First-principles data

Crystal; System; Method; Remark; q_Bader(Ar) [e]; Approximate partial volume of Ar [Å3]; Maximum host-atom displacement (Ta atom) [Å]
an extra Ar atom in amorphous Ru50Ta50; in one cell, at the most stable site, with nearby atoms Ta 2.55, Ru 2.63, Ta 2.64, Ta 2.76, Ru 2.89, Ta 2.90, Ta 3.24 Å away; r²SCAN; "a most stable site has a host atom moved to another place, and a lower one may have been missed; a learned potential made the glass"; -0.27; 23.7; 1.72